Formula  System  Method  Remark  Result
β-trisilicon tetranitride  La-on-Si substitution  DD-RSH-CAM  the carriers may be the host's own; this method missed its lab check on levels  emission width at 300 K (electron capture at charge 0) 0.76 eV
isolated neutral Fe–Sr diatomic system  lowest electronic state found, spin-unrestricted  scalar-relativistic MP2  less sure, as one determinant describes the pair poorly; unlike r2SCAN's  net number of unpaired spins (0.7 Å apart) 2; net number of unpaired spins (1.6 Å apart) 0.00; net number of unpaired spins (1.8 Å apart) 0.00; net number of unpaired spins (2 Å apart) 0.00